According to GGA-PBEsol, diffusion of Ti along the Σ11 (113)[1-10] symmetric tilt GB in fcc Al (remark: the same calculation in r2SCAN missed its lab check) has a relative energy of substitutional Ti, referenced to the most stable Ti state there of 0.00 eV, an energy of the Ti–vacancy complex on Al sites above the most stable Ti configuration there of 0.65 eV and a ΔE of the Ti interstitial or interstitialcy vs. the most stable Ti configuration there of 1.59 eV.

According to rev-vdW-DF2, the dissociation of adsorbed N2H4 into 2 adsorbed NH2 on Mo(321) with 3.0 preadsorbed (CH3)3CN per nm² (in-plane cell area 1.67 nm²) (remark: this method missed its lab check on clean surfaces' barriers; the layer has a lower arrangement that the search missed; the layer rearranges into a higher form than its reference, and a lower one may exist; the search may have missed a lower arrangement of the layer; the clean surface's cell may differ in width) has a transition-state energy relative to that on the clean surface, both referenced to the gas phase of 0.33 eV.

At the RPBE//rev-vdW-DF2 level, atomic nitrogen adsorbed as a layer on Si/Ti-terminated Ti5Si3(0001) (in-plane cell area 1.44 nm²) (remark: not checked against measurements; the surface itself rearranges) shows an average formation energy per adsorbate at a coverage of 8.3 nm⁻², relative to gas-phase N2 of -1.52 eV and an average formation energy per adsorbate at a coverage of 18.8 nm⁻², relative to gas-phase N2 of -0.91 eV.

According to r²SCAN, oxygen-site carbon (C_O) in ferroelectric orthorhombic HfO2 (O site, CN = 4 (Hf), d_avg = 2.18 Å, M = 0 μB (q = +2), 1 μB (q = +1), metastable at q = +1) (remark: it has rearranged away from the named sites; such values missed their lab check) has a 0 K emission peak width (FWHM) for capture of a VBM hole by the +1 charge state of 0.49 eV.

At the GGA-PBEsol level, monoclinic (P21/c) HfO2 with Ca on 6.25% of the cation sites and Ta on 12.5% of the cation sites (stress-free, one quasi-random Hf26Ta4Ca2O64 cell) (remark: not checked against measurements) shows a shortest pseudocubic lattice parameter of 5.102 angstrom, a median of the three pseudocubic lattice parameters of 5.175 angstrom and a length of the longest pseudocubic cell edge of 5.268 angstrom.

At the RPBE level, Ni on the Si site at the coincidence interface between tetragonal WSi2(110) and Ti-terminated TiN(111) (one solute per 0.71 nm² of interface, lattice-matched at 4:9 surface cells with a 0.2° twist, mismatch strain of 1.2% and 0.4% taken up by TiN) (remark: the same calculation in r2SCAN missed its lab check; an idealized interface, with no sites tried inside the TiN; the conductor would break within itself first) shows a solute-induced change in the work of separation per solute atom in the Rice-Wang model, solute on the TiN side after fracture (negative = embrittling) of 0.68 eV.

At the r2SCAN molecular dynamics level, one impact of a neutral 25 eV Cl atom on Si(100)-(2×1), with one F on each dimer atom (incident along the normal, aimed at a point 0.1 Å from the highest Si atom, on a line that passes 0.59 Å from F 1.5 Å above the top and 0.10 Å from Si at the top, slab at 0 K, depths below the host's highest atom, negative above it) (remark: one trajectory, not a mean) shows an instantaneous projectile kinetic energy (t = 0.8 fs) of 25.12 eV, an instantaneous projectile kinetic energy (t = 6.2 fs) of 25.08 eV, an instantaneous projectile kinetic energy (t = 11.6 fs) of 24.33 eV, an instantaneous projectile kinetic energy (t = 17.3 fs) of 19.10 eV, an instantaneous projectile kinetic energy (t = 21 fs) of 13.40 eV and an instantaneous projectile kinetic energy (t = 25.3 fs) of 9.41 eV.

According to HSE06 + one-dimensional multiphonon theory, the hafnium–vacancy complex (Hf_In–v_O) in c-In2O3 (6-coordinate In site, mean In–O bond length 2.19 Å, spin-only moments 1 μB (charge +2) and 0 μB (charge +1)) (remark: the pair isn't bound at some charges; from an extrapolated curve; near or past the s-wave limit, so it only shows fast capture; such values missed their lab check badly, and real capture can be far faster) has a direct multiphonon-emission cross section for conduction-band electron capture at 300 K, q = +2 of 1.1e-12 cm², a direct multiphonon-emission cross section for conduction-band electron capture at 150 K, q = +2 of 1.3e-12 cm², a direct multiphonon-emission cross section for conduction-band electron capture at 450 K, q = +2 of 9.5e-13 cm², an electron capture coefficient C_n at 300 K by direct multiphonon capture, initial charge state +2 of 2.7e-05 cm³/s and an E_a of the electron capture cross section around 300 K, defect initially in charge state +2 of -0.01 eV.